Computed values

| formula | symmetry | theory | result |
|---|---|---|---|
| V2(PO4)3 | P21/c | r2SCAN+U | NN P–O separation 1.51 Å; NN V–O separation 1.80 Å |
| Na2SnF4 | C2/c | r2SCAN with spin–orbit coupling | valence-band spin splitting Δv 0.00 meV; α (VB spin splitting) 0.00 eV Å; conduction-electron spin splitting 0.00 meV; conduction band spin splitting parameter αc 0.00 eV Å |